Calculated properties

Ti2CoAl [P4/mmm]
functional: PW91
average DOS within approximately ±0.2 eV of the Fermi level: 1.221 states/eV per atom
average v_F: 2.536 10⁵ m/s

TaSbF [P3m1]
functional: r2SCAN+rVV10
average DOS within approximately ±0.2 eV of the Fermi level: 0.353 states/eV per atom
average v_F: 6.158 10⁵ m/s

HfMoN2 [P-6m2]
functional: GGA-PBEsol
average DOS within approximately ±0.2 eV of the Fermi level: 0.641 states/eV per atom

gamma-Cu3Sn [Fm-3m]
functional: PW91
average DOS within approximately ±0.2 eV of the Fermi level: 0.214 states/eV per atom
average v_F: 12.37 10⁵ m/s